| formula | symmetry | case | theory | remark | result |
|---|---|---|---|---|---|
| CaCd5P4 | P-3m1 | on the lattice of CaMg5P4 | r2SCAN meta-GGA | - | mean NN distance 2.640 Å; avg. 1NN shell distance (Cd site) 2.682 Å |
| W2Ni6Mg3Zn | I4mm | - | r2SCAN meta-GGA | - | electronic density of states near the Fermi level (within about 0.4 eV) 0.519 states/eV per atom; Γ-point frequency of the computational cell's topmost phonon branch 401.1 cm-1; ΔH_mix relative to WNi3Zn2 (P4/mmm) and WNi3Mg2 (P4/mmm) -7.774 meV atom⁻¹ |
| KAgH2F4 | I422 | - | DFT (PBEsol) | without LO-TO splitting | maximum zone-center phonon frequency (no LO-TO splitting) 1507 cm-1 |
| Sr5CaAg4Zn2 | C2/m | - | HSE03 | - | V/N 30.2 Å^3/atom |
| Pb3MoO6 | R-3 | keeping the Ca3MoO6 lattice | PET-OMat-S (machine-learned potential) | - | lowest ω_opt(Γ) (< 0 if imaginary) 57.05 cm-1 |
| Ba3Y4O9 | R3 | - | r2SCAN meta-GGA | doubtful | V/N 17.1 Å^3/atom |
| Ti3Pt2Ga | P4/mmm | - | TM | - | V/N 15.1 Å^3/atom |
| SnGe8C3 | Pmm2 | - | r2SCAN meta-GGA | - | electronic density of states near the Fermi level (within about 0.4 eV) 0.164 states/eV per atom |
| Zn3HgS3Se | Amm2 | - | Stillinger-Weber (force field) | - | θD from elastic constants 287.2 K |
| Lu2ScF9 | R-3 | - | DFT (PBEsol) | - | K0 95 GPa |
| Sr2As2O2Te3 | C2/m | - | MACE-MPA-0 (machine-learned potential) | - | E_form -1.35 eV atom⁻¹ |
| CaCuB | P-6m2 | - | N12 | doubtful: it relaxed to a cell whose proportions differ from the given one's by over 8% | K0 78 GPa |